DFT results

crystal; system; theory; remark; result
polar o-phase (Pca21) HfO2 (001) film with 4 layers of metal ions and vacuum on both sides; polar axis c, 1×2 cell, with 1 × (O²⁻ added on the positive face and O²⁻ taken off on the negative face) per 52 Å² cell, faces named by its polarization as cut; r²SCAN+rVV10; "not checked against measurements; the film left that phase as it relaxed, and what it became depends on the search"; "layer-averaged cation Bader charge (cation layer 1, numbered from the positive face of the polarisation) 2.57 e; layer-averaged cation Bader charge (cation layer 2, numbered from the positive face of the polarisation) 2.64 e; layer-averaged cation Bader charge (cation layer 3, numbered from the positive face of the polarisation) 2.65 e; layer-averaged cation Bader charge (cation layer 4, numbered from the positive face of the polarisation) 2.57 e"
a-InGaZnO4 (cooling rate 3 K/ps); "O atom (bonded to 2 In and 1 Zn; 3.26 Å from the defect) at an O vacancy (charge 0; the missing O was bonded to 1 In, 1 Ga and 2 Zn; nearest metals Ga at 1.6 Å, Zn at 1.9 Å, Zn at 2.5 Å, In at 2.5 Å and Ga at 3.5 Å)"; DFT (r2SCAN); "such values missed their lab check; a learned potential made the glass"; "C_Q (e²qQ/h) of ¹⁷O 5.58 MHz; electric field gradient asymmetry parameter 0.61"